Calculated properties

Formula & System & Theory & Remark & Decadic logarithm of K$_{eq}$ at 25 °C & Standard Gibbs free energy of reaction at 25 °C [kJ/mol] \\
\hline
[Sb(OH)$_{6}$]⁻ + H$_{2}$O$_{2}$ = [Sb(HO$_{2}$)(OH)$_{5}$]⁻ + H$_{2}$O (aqueous) & ligand, in any protonation state: peroxide & ωB97M-V/SMD//B3LYP-D4 with no outer waters & not checked against measurements, and ωB97M-V/SMD's mean absolute error on binding constants is 8.1 log units & -0.3 & 1.6 \\